First-principles data

Calculations on CoCa₂LiN₂ [P4₂/mnm] with r2SCAN shifted to the HSE06 gap yield a long-wavelength refractive index of 2.48, a high-frequency dielectric constant ε_∞ of 6.16, a n at 589 nm of 2.87, a Δn(λ → ∞) of 0.029, a Δn(589 nm) of 0.074 and a direct absorption onset at α = 1 μm⁻¹ of 2.29 eV. With r2SCAN+rVV10 shifted to the HSE06 gap, we obtain for SrMg3Br8 [R-3m] a long-wavelength refractive index of 1.81, a high-frequency dielectric constant ε_∞ of 3.29, a n at 589 nm of 1.85, a Δn(λ → ∞) of 0.030, a Δn(589 nm) of 0.032 and an Abbe number of 35. With r2SCAN+rVV10 shifted to the HSE06 gap, we obtain for NpICl₃ [P2₁/m] a long-wavelength refractive index of 2.03, a high-frequency dielectric constant ε_∞ of 4.11, a n at 589 nm of 2.23, a Δn(λ → ∞) of 0.407, a Δn(589 nm) of 0.588 and a direct absorption onset at α = 1 μm⁻¹ of 2.04 eV. With r2SCAN+rVV10 shifted to the HSE06 gap, we obtain for C₁₂H₁₂CoN₄O₄ [C2/c] a long-wavelength refractive index of 1.71, a high-frequency dielectric constant ε_∞ of 2.93, a n at 589 nm of 1.74, a Δn(λ → ∞) of 0.220, a Δn(589 nm) of 0.250 and an Abbe number of 29.